According to B3LYP-D4/C-PCM, the aqueous cleavage of the B-O bond of [B(OH)3-OSiH3]⁻ (a cluster model of borosilicate glass) by water (3 further explicit waters, in pure water, dissociative path) (remark: this method missed its lab check) has a Gibbs energy rise at 25 °C (between the two points that set ωB97M-V's barrier) of 32.1 kJ/mol.

According to a collision-limit estimate on PBE0-D3(BJ), the gas-phase reaction V(CF3)4 → V(CF3)3 + CF3 (remark: not checked against measurements; the functionals disagree widely; a species has a lower, rearranged form) has a log10 of an upper bound on the high-pressure rate constant in s⁻¹ (200 °C) of 1.1, a log10 of an upper bound on the high-pressure rate constant in s⁻¹ (300 °C) of 4.5 and a log10 of an upper bound on the high-pressure rate constant in s⁻¹ (400 °C) of 6.9.

According to r2SCAN+rVV10, Na adatom on free-standing 1H-WSe$_{2}$ monolayer with a WSe_6 vacancy, one W removed with all six nearest Se (remark: not checked against measurements; the empty opening is metastable; leaving the opening costs more) has a barrier to pass through the sheet from where it lands of 0.28 eV.

At the r2SCAN-D4//rev-vdW-DF2 level, solid Co(cod)(C5H5) (molecular crystal, space group P21/c, Z = 4 in the primitive cell) (remark: the same calculation in rev-vdW-DF2 missed its lab check on differences between like compounds) shows a static sublimation energy (no vibrations) of 95.2 kJ/mol, a sublimation enthalpy at 298 K of 89.5 kJ/mol and a D4 dispersion part of the static sublimation energy of 60.4 kJ/mol.